{"compound": "Al_Ga + F near the interface of amorphous Al2O3 on amorphous InGaZnO4", "system": "2.2 Å into the a-InGaZnO4 from interface 1", "method": "r²SCAN", "remark": "one site in one model; an unsure charge correction; not checked against measurements", "DFT reaction energy of passivation against F2 molecules, E_F at mid-gap in amorphous InGaZnO4 (negative values exothermic) [eV]": -2.39, "reaction energy of passivation by HF with release of 1/2 H2, Fermi level at midgap of amorphous InGaZnO4 (negative = exothermic) [eV]": 0.43}